Computed values

[rev-vdW-DF2] Cp adsorbed on Rh(111) precovered with 9.9 O per nm², 1.01 nm² cell (remark: this method missed its lab check on clean surfaces; the search may have missed a lower arrangement of the layer): formation energy with CH4(g) and H2(g) as reference states = 4.95 eV, change in adsorbate binding energy from the clean surface (positive = weakened, negative = strengthened) = 1.35 eV